hydrogenated amorphous carbon (a-C:H) with 36% H (modelled as C96H54), reaction C=C + HCl → C(Cl)-CH of one molecule with one C=C bond, at one 1.34 Å bond picked for a low transition state, with the attacked C bonded to 3 C, and the double bond's other C to 1 H and 2 C at angles of 119° and 126° to the bond, in the product / r2SCAN+rVV10 (remark: the glass is a bond-switching model) / Bader charge on the attacked C atom 0.12 e / Bader charge, other C of the double bond 0.03 e / Bader charge q of the Cl from the incoming molecule -0.33 e / net atomic charge of the transferred H from Bader analysis 0.00 e